DFT results

r2SCAN+rVV10 gives WCd3Zn4Sn8Sb16 (I-4) a G of 22 GPa and an elastic modulus of 56 GPa.